First-principles data

| Formula | Space group | Case | Method | Remark | Formation enthalpy [eV] | experiment |
|---|---|---|---|---|---|---|
| C$_{2}$Hf$_{2}$N$_{3}$Ti$_{3}$ | R3m, no. 160 | neutral V$_{\mathrm{C}}$ center (next to 3 Hf and 3 Ti), 40-atom cell, from the pure elements | PET-MAD-S 1.6 (machine-learned potential) | - | 1.64 | - |
| ZnInAlS4 | R3m | neutral In-on-Zn antisite, 28-atom cell, from the pure elements | r2SCAN meta-GGA | doubtful: it includes the strain energy of another functional's geometry | 1.12 | - |
| Zr3SiO8 | Cmmm | neutral Zr vacancy (site 1 of 2), 24-atom cell, from the pure elements | r2SCAN meta-GGA | - | 15.68 | - |
| Ba$_{2}$OS | R-3m, no. 166 | neutral O$_{\mathrm{i}}$ center, 28-atom cell, from the pure elements | SevenNet-0 (machine-learned potential) | - | -0.84 | - |
| PtSSe$_{3}$Sn | P3m1, no. 156 | neutral V$_{\mathrm{S}}$ center, 24-atom cell, from the pure elements | DFT-LDA | doubtful: it includes the strain energy of another functional's geometry | 1.72 | - |
| cubic perovskite barium zirconate | - | neutral V$_{\mathrm{Zr}}$ center, 40-atom cell, from the pure elements | DFT (PBE) | - | 15.68 | - |
| Ru$_{2}$TaTi | P4/mmm, no. 123 | neutral Ru$_{\mathrm{Ta}}$ center, 32-atom cell, from the pure elements | PET-OMAD-S (machine-learned potential) | - | 0.52 | - |
| AlMg$_{2}$NbO$_{6}$ | R3, no. 146 | neutral V$_{\mathrm{Al}}$ center, 40-atom cell, from the pure elements | MACE-MPA-0+D3(BJ) (machine-learned potential) | - | 11.01 | - |
| SnGeSe4 | - | neutral Ge vacancy in a sheet, 36-atom cell, from the pure elements | DFT (PBE) | - | 1.36 | - |
| C$_{4}$Si$_{3}$Ta | P3m1, no. 156 | neutral C$_{\mathrm{Si}}$ center (site 1 of 3), 32-atom cell, from the pure elements | DFT (PBEsol) | doubtful: it includes the strain energy of another functional's geometry | 4.10 | - |
| AlBNP | P3m1, no. 156 | neutral H$_{\mathrm{i}}$ center, 36-atom cell, from the pure elements | DFT-LDA | doubtful: it includes the strain energy of another functional's geometry | -0.73 | - |
| Mo$_{3}$RuSi$_{8}$ | Cmmm, no. 65 | neutral V$_{\mathrm{Mo}}$ center (site 1 of 2), 24-atom cell, from the pure elements | DFT (PBEsol) | - | 2.25 | - |
| AsIn$_{5}$P$_{3}$Sb | Cm, no. 8 | neutral In$_{\mathrm{i}}$ center, 30-atom cell, from the pure elements | PBEsol+D3(BJ) | doubtful: it includes the strain energy of another functional's geometry | 1.37 | - |
| O$_{9}$Pb$_{3}$Ti$_{2}$Zr | Pmm2, no. 25 | neutral V$_{\mathrm{Pb}}$ center (site 2 of 2), 30-atom cell, from the pure elements | MACE-MPA-0+D3(BJ) (machine-learned potential) | - | 3.66 | - |
| SSe$_{5}$Sn$_{3}$ | P31m, no. 157 | neutral H$_{\mathrm{i}}$ center, 27-atom cell, from the pure elements | rev-vdW-DF2 | - | 0.33 | - |
| face-centered cubic gold | - | neutral V$_{\mathrm{Au}}$ center, 27-atom cell, from the pure elements | DFT (PBEsol) | - | 0.47 | Au (fcc, Fm-3m): vacancy formation energy = 0.94 eV (dilatometry and X-ray lattice expansion) |
| N$_{3}$TaW$_{2}$ | R32, no. 155 | neutral V$_{\mathrm{Ta}}$ center, 24-atom cell, from the pure elements | r2SCAN+rVV10 | doubtful: it includes the strain energy of another functional's geometry | -0.02 | - |
| ScTaB4 | Pmmm | neutral Sc-on-Ta antisite, under -1.5% of biaxial strain in the (001) plane ({10-10} on the underlying hexagonal axes), 24-atom cell, from the pure elements | DFT (PBE) | - | -0.09 | - |
| SnSi2 | Cm | neutral Si vacancy (next to 2 Si and 2 Sn), 30-atom cell, Sn-rich | DFT (PBE) | - | 2.55 | - |
| BaSnF4 | P4/nmm | neutral F vacancy (next to 1 Sn), 24-atom cell, from the pure elements | r2SCAN+D3(BJ) | doubtful: the run may have ended in a false, metastable or unconverged electronic or spin state | 5.70 | - |
| GaAl5Sb6 | Cm | neutral Sb vacancy (site 4 of 6), 36-atom cell, from the pure elements | MACE-MPA-0 (machine-learned potential) | - | 3.04 | - |
| Al$_{4}$TaTi | Amm2, no. 38 | neutral V$_{\mathrm{Ta}}$ center, 36-atom cell, from the pure elements | SCAN | doubtful: it includes the strain energy of another functional's geometry | 1.12 | - |
| Nb$_{2}$S$_{5}$Se$_{3}$W$_{2}$ | P3m1, no. 156 | neutral V$_{\mathrm{Se}}$ center (site 1 of 3), 36-atom cell, from the pure elements | PBE+D3(BJ) | - | 2.42 | - |
| CNNb$_{2}$ | Imm2, no. 44 | neutral V$_{\mathrm{N}}$ center, 32-atom cell, from the pure elements | r2SCAN+D3(BJ)-ATM | doubtful: it includes the strain energy of another functional's geometry | 3.74 | - |